DFT results

When double perovskite NiMnIn2O6(010) surface (t_film = 5.3 Å) is calculated with DFT-HSE06 (remark: doubtful: two programs disagree under PBEsol), the theoretical energy gap is 2.5 eV.
We ran DFT-HSE06 on Al2Zr6P(10-10) surface in P-62m (t_film = 6.5 Å) and found that its theoretical energy gap is 0.0 eV.
We ran HISS on a 2D sheet of SnPd5Te2 in I4/mmm (2 layers thick) and found that its theoretical energy gap is 0.0 eV.
When a 2D sheet of ordered WSe0.5Te1.5 in Pmc21 (3 layers thick) is calculated with DFT-HSE06, the theoretical energy gap is 1.0 eV.
When ordered Al0.75Ga1.25NP in P1 is calculated with r2SCAN0, the theoretical energy gap is 2.1 eV.
We ran N12-SX on Sc2FeAl4Ge2 in I4/mmm and found that its theoretical energy gap is 0.0 eV.
We ran BLYP on AuPtW(100) surface in P4/nmm (t_film = 5.5 Å) and found that its theoretical energy gap is 0.0 eV.
We ran DFT-HSE06 on a 2D sheet of CoCl3 in P-31m (2 layers thick) and found that its theoretical energy gap is 3.5 eV.
We ran DFT-HSE06 on Ta2NbRu3GeSi2 in Amm2 and found that its theoretical energy gap is 0.0 eV.
We ran DFT-HSE06 on Zr7Hf2(10-10) surface in P-62m (t_film = 7.5 Å) and found that its theoretical energy gap is 0.0 eV.
When ZnCaBaP2(100) surface in Cmc21 (t_film = 6.3 Å) is calculated with DFT-HSE06, the theoretical energy gap is 1.3 eV.
When AuY6Se5(010) surface in C2/m (t_film = 12.1 Å) is calculated with DFT-r2SCAN, the theoretical energy gap is 0.0 eV.
We ran rMS-RPBEl on RaN2(010) surface in C2/c (t_film = 4.5 Å) and found that its theoretical energy gap is 0.0 eV.
When CdRbGeAs2 in P-1 is calculated with HISS, the theoretical energy gap is 1.6 eV.
We ran DFT-HSE06 on In2Ga3Sb5 in I-4m2 and found that its theoretical energy gap is 0.4 eV. In experiments on Ga0.6In0.4Sb (alloy, F-43m), the band gap is 0.4 eV (polycrystal, 300 K, electrical and optical).
When Co2SrN2(100) surface in I4/mcm (t_film = 12.0 Å) is calculated with HISS+SOC, the theoretical energy gap is 0.8 eV.